Calculated properties

Fe substituting for Pt in a sheet of PtS2 (25% Fe) was studied in LAK, where its workfunction equals 6.0 eV.